Calculated properties

- ZrAuCu₄ (space group F4̄3m, no. 216), (111)-plane biaxial strain: +1.6%: DFT (r2SCAN) a-axis lattice constant 6.965 Å, mass density 10.67 g/cm³, average nearest-neighbour interatomic distance 2.571 Å, shortest Cu–neighbor distance in the first coordination shell 2.433 Å, largest Cu–ligand distance in the first coordination shell 2.493 Å, strain along the (111) plane normal -1.239 %